Calculated properties

Compound  Case  Method  Remark  ε_∞ along a  ε_∞ along b  Optical-frequency dielectric constant for E ∥ c
TiO2 in the rutile structure with Sc on 4 of the Ti sites and vacancies on 2 of the O sites in 8 formula units  most stable ordering identified (P1), optimized at zero stress, undistorted rutile axes labeled so that a ≤ b  PBEsol  the same calculation in PBEsol on the r2SCAN+rVV10 structure missed its lab check; the rutile cell is probably only metastable  4.97  5.36  5.41